## silver metagermanate (P2<sub>1</sub>2<sub>1</sub>2<sub>1</sub>)
DFT-PBEsol results
enthalpy of formation: -0.9 eV/atom

## Sn<sub>4</sub>Co (Ccce)
DFT (LDA) results
remark: doubtful: it includes the strain energy of another functional's geometry
enthalpy of formation: -0.1 eV/atom

## Cu4SiGeS6 (Cm)
DFT-PBEsol results
enthalpy of formation: -0.4 eV/atom

## MnHfF6 (R-3)
DFT-PBEsol results
enthalpy of formation: -3.2 eV/atom

## Ag8Al (I4/mmm)
SevenNet-l3i5 (machine-learned potential) results
enthalpy of formation: 0.0 eV/atom

## Hf<sub>2</sub>N<sub>2</sub>O (I4/mmm)
DFT (LDA) results
remark: doubtful: it includes the strain energy of another functional's geometry
enthalpy of formation: -2.5 eV/atom

## SnAuTi<sub>4</sub>C<sub>2</sub> (P-6m2)
r²SCAN+SOC results
enthalpy of formation: -0.8 eV/atom

## Pt<sub>3</sub>Co (C2/m)
mBEEF results
remark: doubtful: it includes the strain energy of another functional's geometry
enthalpy of formation: -0.1 eV/atom

## Al<sub>4</sub>RhNiPt<sub>2</sub>Ir<sub>4</sub> (I4mm)
PET-OMat-S (machine-learned potential) results
enthalpy of formation: -0.6 eV/atom

## Au<sub>2</sub>InScO<sub>6</sub> (P2/m)
DFT-r2SCAN results
enthalpy of formation: -1.5 eV/atom

## NbTa<sub>4</sub>CN<sub>4</sub> (P3m1)
DFT-r2SCAN results
enthalpy of formation: -1.1 eV/atom

## SnZnAgNaS<sub>4</sub> (I-4)
vdW-DF3-opt2 results
enthalpy of formation: -0.7 eV/atom